Computed values

Crystal, Symmetry, Method, Remark, Result, measured
Ag3ZrTe4, P-43m, DFT-r2SCAN, "without scattering by electrons; metallic, and in good metals electrons carry most of the heat; the lattice part leaves out scattering by electrons, so may be too high", lattice thermal conductivity along a at 300 K by the Boltzmann equation in r2SCAN 1.15 W/(m K); lattice thermal conductivity along b at 300 K by the Boltzmann equation in r2SCAN 1.15 W/(m K); lattice thermal conductivity along c at 300 K by the Boltzmann equation in r2SCAN 1.15 W/(m K); mean lattice thermal conductivity with one isotope of each element at 300 K by the Boltzmann equation in r2SCAN 1.16 W/(m K); lattice thermal conductivity in r2SCAN at 300 K in the best direction 1.15 W/(m K), -
GeAsSe, Pnna, r2SCAN+rVV10, -, lattice thermal conductivity along a at 300 K by the Boltzmann equation in r2SCAN 4.83 W/(m K); lattice thermal conductivity along b at 300 K by the Boltzmann equation in r2SCAN 5.25 W/(m K); lattice thermal conductivity along c at 300 K by the Boltzmann equation in r2SCAN 0.80 W/(m K); free path beyond which half of the heat is carried at 300 K by the Boltzmann equation in r2SCAN 48.4 nm; mean lattice thermal conductivity with one isotope of each element at 300 K by the Boltzmann equation in r2SCAN 3.74 W/(m K); share of the heat-carrying phonons' scattering that is by four-phonon collisions at 300 K by the Boltzmann equation in r2SCAN 10.4 %, -
AlSiCN, P3m1, r2SCAN+rVV10, -, lattice thermal conductivity along a at 300 K by the Boltzmann equation in r2SCAN 345.18 W/(m K); lattice thermal conductivity along b at 300 K by the Boltzmann equation in r2SCAN 345.18 W/(m K); lattice thermal conductivity along c at 300 K by the Boltzmann equation in r2SCAN 237.84 W/(m K); free path beyond which half of the heat is carried at 300 K by the Boltzmann equation in r2SCAN 473.1 nm; mean lattice thermal conductivity with one isotope of each element at 300 K by the Boltzmann equation in r2SCAN 317.66 W/(m K); share of the heat-carrying phonons' scattering that is by four-phonon collisions at 300 K by the Boltzmann equation in r2SCAN 1.7 %, -
Al2BiSb, P-4m2, r2SCAN+rVV10, -, lattice thermal conductivity along a at 300 K by the Boltzmann equation in r2SCAN 26.32 W/(m K); lattice thermal conductivity along b at 300 K by the Boltzmann equation in r2SCAN 26.32 W/(m K); lattice thermal conductivity along c at 300 K by the Boltzmann equation in r2SCAN 20.34 W/(m K); free path beyond which half of the heat is carried at 300 K by the Boltzmann equation in r2SCAN 223.4 nm; mean lattice thermal conductivity with one isotope of each element at 300 K by the Boltzmann equation in r2SCAN 24.49 W/(m K); share of the heat-carrying phonons' scattering that is by four-phonon collisions at 300 K by the Boltzmann equation in r2SCAN 17.0 %, -
orthorhombic ZnGeN2, -, r2SCAN+rVV10, -, lattice thermal conductivity along a at 300 K by the Boltzmann equation in r2SCAN 64.75 W/(m K); lattice thermal conductivity along b at 300 K by the Boltzmann equation in r2SCAN 66.55 W/(m K); lattice thermal conductivity along c at 300 K by the Boltzmann equation in r2SCAN 69.21 W/(m K); free path beyond which half of the heat is carried at 300 K by the Boltzmann equation in r2SCAN 468.1 nm; mean lattice thermal conductivity with one isotope of each element at 300 K by the Boltzmann equation in r2SCAN 72.56 W/(m K); share of the heat-carrying phonons' scattering that is by four-phonon collisions at 300 K by the Boltzmann equation in r2SCAN 3.7 %, -
Li2SrSiO4, P3121, DFT-r2SCAN, -, lattice thermal conductivity along a at 300 K by the Boltzmann equation in r2SCAN 3.90 W/(m K); lattice thermal conductivity along b at 300 K by the Boltzmann equation in r2SCAN 3.90 W/(m K); lattice thermal conductivity along c at 300 K by the Boltzmann equation in r2SCAN 3.85 W/(m K); free path beyond which half of the heat is carried at 300 K by the Boltzmann equation in r2SCAN 28.7 nm; mean lattice thermal conductivity with one isotope of each element at 300 K by the Boltzmann equation in r2SCAN 3.91 W/(m K); share of the heat-carrying phonons' scattering that is by four-phonon collisions at 300 K by the Boltzmann equation in r2SCAN 4.1 %, -
SrZrO3, Pnma, DFT-r2SCAN, -, lattice thermal conductivity along a at 300 K by the Boltzmann equation in r2SCAN 3.72 W/(m K); lattice thermal conductivity along b at 300 K by the Boltzmann equation in r2SCAN 3.90 W/(m K); lattice thermal conductivity along c at 300 K by the Boltzmann equation in r2SCAN 3.67 W/(m K); free path beyond which half of the heat is carried at 300 K by the Boltzmann equation in r2SCAN 18.4 nm; mean lattice thermal conductivity with one isotope of each element at 300 K by the Boltzmann equation in r2SCAN 3.79 W/(m K); share of the heat-carrying phonons' scattering that is by four-phonon collisions at 300 K by the Boltzmann equation in r2SCAN 11.5 %, "thermal conductivity 0.0226 W/(cm K) (ceramic, 298.2 K, 88% dense)"
Nb3Sb2Te5, I-43m, DFT-r2SCAN, -, lattice thermal conductivity along a at 300 K by the Boltzmann equation in r2SCAN 9.98 W/(m K); lattice thermal conductivity along b at 300 K by the Boltzmann equation in r2SCAN 9.98 W/(m K); lattice thermal conductivity along c at 300 K by the Boltzmann equation in r2SCAN 9.98 W/(m K); free path beyond which half of the heat is carried at 300 K by the Boltzmann equation in r2SCAN 116.9 nm; mean lattice thermal conductivity with one isotope of each element at 300 K by the Boltzmann equation in r2SCAN 10.40 W/(m K); share of the heat-carrying phonons' scattering that is by four-phonon collisions at 300 K by the Boltzmann equation in r2SCAN 1.0 %, -